Cd2Pb2SSeTe2 [Pm], 1 + 1 superlattice; LDA (remark: doubtful: the gap is so narrow that the bands may be inverted); mh* (harmonic average over directions): 0.166 m_e